Calculated properties

| Compound | Case | Functional | Remark | Result |
|---|---|---|---|---|
| RhCl(CO)2* + BH2* → Rh(CO)2* + BH2Cl* on Rh(211) | - | harmonic transition-state theory on rev-vdW-DF2 | this method missed its lab check on barriers | log10 of the forward rate constant in s⁻¹ (200 °C, per site at unit coverages) 2.4; log10 of the forward rate constant in s⁻¹ (300 °C, per site at unit coverages) 4.2; log10 of the forward rate constant in s⁻¹ (400 °C, per site at unit coverages) 5.5; log10 of the backward rate constant in s⁻¹ (300 °C, per site at unit coverages) 7.1 |
| uncovered (110) face of tungsten | surface W atom (bonded to H and 10 W; level with the adsorbate-free surface's top heavy atom; one of 2 alike) beside reacted Mo(NMe2)4 (split into C8H22MoN4 (on W) and 2 × H (on W)), coverage 0.88 per nm² | r²SCAN ΔSCF on r²SCAN+rVV10 geometries | its lab check passed, but had no case like this; other products may be lower | core-level W 4f7/2 binding energy (from the Fermi level, calibrated to one measured line) 31.13 eV; core-level W 4f7/2 binding-energy shift (relative to the substrate's own line) -0.26 eV; initial-state part of the W 4f7/2 shift (relative to the substrate's own line) -0.13 eV; final-state (screening) part of the W 4f7/2 shift (relative to the substrate's own line) -0.13 eV |
| reaction [RuCl2(CO)3]2(g) + 13 SiH2Cl2(g) → Ru2Si3(s) + 10 SiHCl3(g) + 6 CO(g) + 8 H2(g) | - | r²SCAN+rVV10//rev-vdW-DF2 | this method missed its lab check, putting depositions too far uphill | electronic reaction energy -0.46 eV; reaction free energy with each gas at 1 bar (200 °C) -6.71 eV; reaction free energy with each gas at 1 bar (300 °C) -7.85 eV; reaction free energy with each gas at 1 bar (400 °C) -9.01 eV |
| B-doped monoclinic Hf0.5Zr0.5O2 (P21/c) with B on 12.5% of cation sites and charge-compensating vacancies on 3.12% of O sites | stress-free, one quasi-random Hf14Zr14B4O62 cell | r²SCAN+rVV10 | not checked against measurements | shortest edge of the pseudocubic cell 5.127 Å; middle edge of the pseudocubic cell 5.150 Å; longest edge of the pseudocubic cell 5.283 Å |
| c-CeO2(110) (fluorite, Fm-3m, free-standing slab, 8 cation layers) | with 4 HF taken up on each face per 42 Å² cell | LDA on r²SCAN+rVV10 geometries | not checked against measurements; sensitive to the arrangement of H | magnitude of the difference between its faces' vacuum levels 0.01 eV |
| loss of one Cl atom from adsorbed Al(CH3)2Cl2 to the surface, forming Al(CH3)2Cl* and Cl*, on Al-terminated RuAl(100) | - | harmonic transition-state theory on RPBE//rev-vdW-DF2 | - | log10 of the forward rate constant in s⁻¹ (200 °C) 13.0; log10 of the forward rate constant in s⁻¹ (300 °C) 13.1; log10 of the forward rate constant in s⁻¹ (400 °C) 13.1; log10 of the backward rate constant in s⁻¹ (300 °C, per site at unit coverages) 8.3 |
| clean surface of amorphous HfO2 | ligand transfer O* + Hacnac → O-H* + acnac* (acnac = 4-iminopent-2-en-2-olate), which hands acnac to a top Hf atom (originally bonded to 5 O), 1.19 nm² cell | ωB97M-V//r²SCAN+rVV10 | not checked against measurements; one patch of a glass that a learned potential made | adsorption energy before reaction (negative if bound) -2.57 eV; reaction energy (from the separated reactants to the product) -2.17 eV; reaction energy (from the separated reactants to the product, in the surface's lowest form found) -3.18 eV |
| monoclinic ZrO2(010) sandwiched between TiN(001) electrodes with an excess of 5.5 O atoms/nm² | O atom (bonded to 3 Zr at 2.08 to 2.24 Å and 1 La at 2.34 Å; bonded to the added La; 4.6 Å into the monoclinic ZrO2(010) from the electrode's outer plane) at La on Zr's site (2.8 Å into the monoclinic ZrO2(010) from the electrode's outer plane) in a stack | LAK ΔSCF on r²SCAN geometries | atoms' shifts narrowly missed their lab check; one small model of the interface; includes a wider rearrangement of the stack; the oxide's binding energies are probably too high | core-level O 1s binding energy (from the Fermi level, calibrated to one measured line) 530.47 eV |